Calculated properties

Within CHGNet 0.3.0 (machine-learned potential), TbRhSi₃ in #107 (ε_biax = -0.75% in the (001) plane) is found to have a strain energy of 0.148 meV atom⁻¹ and an average in-plane normal stress (+ tensile, − compressive) of -0.098 GPa.
SnGeSeTe in #6 (+0.8% strain applied along the [010] axis) was studied in rev-vdW-DF2, where its strain energy equals 0.225 meV atom⁻¹ and its σ (uniaxial, tension positive) equals 0.342 GPa.